{"formula": "Sn2Se3Te", "sg": "Pmn21", "case": "sheet, 2 layers", "xc": "r2SCAN+D3(BJ)-ATM", "remark": "doubtful", "electron affinity [eV]": 5.17}
{"formula": "CsLuTe2(11-20)", "sg": "R-3m", "case": "film thickness 6.6 Å", "xc": "PBEsol", "electron affinity [eV]": 2.84}
{"formula": "β-B2O3(010)", "sg": "Cmc21", "case": "film thickness 4.6 Å", "xc": "GAM", "electron affinity [eV]": 1.09}
{"formula": "LuS2Tl(11-20)", "sg": "R-3m", "case": "film thickness 7.7 Å", "xc": "PBEsol", "electron affinity [eV]": 3.16}